Calculated properties

Compound, Case, Method, Remark, Result
amorphous Si₃N₄ surface terminated with 4.3 NH₂ and 4.3 NH per nm², "etch step (*N)3Si(NH2) + HF(g) + H2O(g) → (*N)2SiF(NH2) + *NH + H2O(g) (HF breaking the Si-N back bond, with H2O as the proton's relay), four-coordinate Si site, Si-N = 1.73/1.73/1.79/1.79 Å in the initial state, 1.79 Å bond dissociates, 1.16 nm² periodic cell", r2SCAN+rVV10, "not checked against measurements; its edge-sharing tetrahedra may be unusually reactive; one patch of a glass that a learned potential made; one site of one small amorphous model; the surface is metastable, as it has a lower form", ΔE (separated reactants → separated products) -0.62 eV; reaction energy from separated reactants to adsorbed products -1.20 eV
Ru(0001) with its terrace covered by 6.0 Cl per nm², "etch step *RuCl2 + *Cl → RuCl3(g) (the Ru is an adatom, and takes Cl from the terrace), 1.01 nm² slab cell", r2SCAN+rVV10, not checked against measurements; the open-shell product is less sure, energy change of reaction through to fully separated products 4.41 eV; desorption energy of the gaseous product relative to its most stable adsorbed state found 4.58 eV
a-HfO₂ with an OH site density of 6.7 sites/nm², "reaction C4H12NSi* + H2O → C4H13NOSi + H* at a full inhibitor layer of bis(dimethylamino)dimethylsilane (bound by SiMe2(NMe2)2 + H* → SiC4H12N* + C2H7N; 1.7 per nm²), in-plane cell area 1.19 nm²", rev-vdW-DF2//r2SCAN+rVV10, r2SCAN+rVV10 missed its lab check on layers' densities and losses; one patch of a glass that a learned potential made, ΔE_rxn (separated reactants → adsorbed products) 0.41 eV; ΔE_rxn (separated reactants → separated products) 0.94 eV; product desorption energy 0.53 eV
amorphous Al2O3 with 7.2 OH per nm², "reaction [C4H12NSi]* + Mo(MeCp)(CO)2(NO) → [C4H12NSi]Mo(MeCp)(CO)(NO)* + CO (Mo(MeCp)(CO)2(NO) = dicarbonyl(methylcyclopentadienyl)(nitrosyl)molybdenum) at a full inhibitor layer of bis(dimethylamino)dimethylsilane (bound by SiMe2(NMe2)2 + H* → SiC4H12N* + C2H7N; 1.8 per nm²), less one molecule per cell,, 1.11 nm² cell", r2SCAN+rVV10, not checked against measurements; one patch of a glass that a learned potential made; the slab has a lower form, ΔE_rxn (separated reactants → adsorbed products) 0.55 eV; ΔE_rxn (separated reactants → separated products) 0.77 eV
MoO(HCl)(NH)* dissociation to MoO(NH)* + HCl* on β-Mo₂N(001) (Mo/N termination), -, RPBE//rev-vdW-DF2, this method puts whole depositions too far uphill, reaction energy with each species adsorbed separately 0.04 eV
the reaction Mo(CH2CHCH2)Cp(CO)2* → Mo(cyclo[CCHCHCHCH])(CH2CHCH2)(CO)2* + H* on Mo(110), -, r2SCAN+rVV10//rev-vdW-DF2, this method puts whole depositions too far uphill, reaction energy with each species adsorbed separately -0.73 eV
bare Cu(111), "reaction Ru(tmm)(CO)3 → Ru(tmm)(CO)2* + CO* (Ru(tmm)(CO)3 = tricarbonyl(trimethylenemethane)ruthenium) at a full inhibitor layer of 2,2,6,6-tetramethyl-3,5-heptanedione (enol) (bound by Hthd → C11H19O2* + ½ H2; 1.3 per nm²), less one molecule per cell,, 1.48 nm² cell", r2SCAN+rVV10, "not checked against measurements; the inhibitors move aside, over an unknown barrier", ΔE_rxn (separated reactants → adsorbed products) -1.75 eV
reaction chain-C6* → CCCCC* + C* on Ni-terminated δ-Ni2Si(100) (axes b < a < c), chain-C6: a chain of bare carbon atoms, optB88-vdW//rev-vdW-DF2, not checked against measurements, reaction energy with each species adsorbed separately 1.01 eV
"Rh(111) surface, no adsorbates or surface termination groups", "reaction AlMe2* → AlMe* + Me* (further dissociation; following AlMe3 → AlMe2* + Me*; the grafted Al is bonded to three Rh of the surface), in-plane supercell area 0.99 nm²", rev-vdW-DF2//r2SCAN+rVV10, not checked against measurements; its electronic state is in doubt; r2SCAN+rVV10's magnetism here may be an artefact, "energy of the products relative to the reactants -0.03 eV; E_rxn to the product, at the best site located -0.31 eV"
amorphous SiO2 with 4.1 OH per nm², "reaction O-[C4H12NSi]* + Hf(MeCp)2Me2 → O-Hf(MeCp)2Me* + [C4H12NSi]Me (Hf(MeCp)2Me2 = dimethylbis(methylcyclopentadienyl)hafnium) at a full inhibitor layer of bis(dimethylamino)dimethylsilane (bound by SiMe2(NMe2)2 + H* → SiC4H12N* + C2H7N; 2.1 per nm²), less one molecule per cell,, 1.45 nm² cell", ωB97M-V//r2SCAN+rVV10, not checked against measurements; one patch of a glass that a learned potential made; the reference layer relaxed to a lower form; the slab has a lower form, ΔE_rxn (separated reactants → adsorbed products) 0.03 eV; ΔE_rxn (separated reactants → separated products) -0.41 eV
NHNH* dissociation to NHN* + H* at the (111) surface of iridium, -, optB88-vdW//rev-vdW-DF2, not checked against measurements, reaction energy with each species adsorbed separately -0.09 eV
"silicon (100) surface, 2×1 dimer reconstruction, with one hydrogen atom on each dimer atom", "reaction Si-H* + Ru(dmpd)2 → Si-Ru(dmpd)* + Hdmpd (with further changes of bonds; Ru(dmpd)2 = bis(2,4-dimethylpentadienyl)ruthenium), in-plane cell area 1.18 nm²", r2SCAN+rVV10, not checked against measurements, ΔE_rxn (separated reactants → adsorbed products) -0.55 eV
dissociation of adsorbed SiClF₂ into SiClF* and F* on Si-terminated NbSi₂(101̄2), -, optB88-vdW//rev-vdW-DF2, not checked against measurements, reaction energy with each species adsorbed separately 0.25 eV
decomposition of Al(CH₃CH(CH₂)CH₃)2Cl* to Al(CH₃CH(CH₂)CH₃)Cl* and CH₃CH(CH₂)CH₃* on the Al/Ir-terminated (110) surface of IrAl, -, optB88-vdW//rev-vdW-DF2, this method puts whole depositions too far uphill; an adsorbate has partly split, reaction energy with each species adsorbed separately -0.30 eV
elementary step Al(N(CH₃)₂)2I* → Al(N(CH₃)₂)2* + I* over the Al–Sc-terminated (111) surface of Al₃Sc, -, rev-vdW-DF2, this method puts whole depositions too far uphill, reaction energy with each species adsorbed separately -0.17 eV
dissociation of adsorbed BCl into adsorbed B and Cl on W(110), -, optB88-vdW//rev-vdW-DF2, not checked against measurements, reaction energy with each species adsorbed separately -0.51 eV
the reaction AlCpCl* → AlCl* + (Cp)* on Al-terminated RuAl(100), -, r2SCAN+rVV10//rev-vdW-DF2, this method puts whole depositions too far uphill, reaction energy with each species adsorbed separately 0.47 eV
dissociation of adsorbed CH₃F into CH₃* and F* on Si-terminated TaSi₂(101̄2), -, optB88-vdW//rev-vdW-DF2, not checked against measurements, reaction energy with each species adsorbed separately -2.06 eV
surface reaction CH₃C(ads) → CH₂C(ads) + H(ads) on C49-TiSi₂(021) with Si termination (lattice parameters a < c < b), -, RPBE//rev-vdW-DF2, not checked against measurements, reaction energy with each species adsorbed separately 0.46 eV
cyclo[C(CCH₂)CCHCHCH]* → cyclo[C(CCH)CCHCHCH]* + H* on Ni/Si-terminated NiSi(111), -, rev-vdW-DF2, not checked against measurements, reaction energy with each species adsorbed separately -0.30 eV
"monolayer MoS2, with one top S in 16 missing", "etch step O3(g) → O (on 3 Mo) + O2 (near the surface, with no covalent bond to it) (O3 breaking its O-O bond), 1.40 nm² cell", rev-vdW-DF2//r2SCAN+rVV10, not checked against measurements, reaction energy from the separated reactants to the product -5.66 eV
*Ti(NH₃)I₃ → *Ti(NH₂)I₃ + *H on the N/Ti-terminated TiN(100) facet, -, optB88-vdW//rev-vdW-DF2, this method puts whole depositions too far uphill, reaction energy with each species adsorbed separately -0.62 eV